Calculated properties

TaVCrRu (space group P4mm) by r²SCAN (remark: metallic, and in good metals electrons carry most of the heat) => bulk/shear modulus ratio 2.34, longitudinal speed of sound 5.90 km s⁻¹, vt 3.08 km s⁻¹, average sound speed v_avg 3.44 km s⁻¹, θ_Debye 426 K, κ_min 1.2 W/mK
BaIn₃Bi₂ (space group C2/m) by r2SCAN+rVV10 (remark: metallic, and in good metals electrons carry most of the heat) => bulk/shear modulus ratio 2.36, longitudinal speed of sound 2.55 km s⁻¹, vt 1.33 km s⁻¹, average sound speed v_avg 1.48 km s⁻¹, θ_Debye 139 K, κ_min 0.29 W/mK
Eu₂SnO₄ (space group Pbam) by r²SCAN => bulk/shear modulus ratio 2.28, longitudinal speed of sound 4.93 km s⁻¹, vt 2.59 km s⁻¹, average sound speed v_avg 2.90 km s⁻¹, θ_Debye 353 K, κ_min 0.94 W/mK
Ti₂V₄O₉ (space group P3̄c1) by r2SCAN+U => bulk/shear modulus ratio 2.18, longitudinal speed of sound 8.41 km s⁻¹, vt 4.49 km s⁻¹, average sound speed v_avg 5.01 km s⁻¹, θ_Debye 686 K, κ_min 2.0 W/mK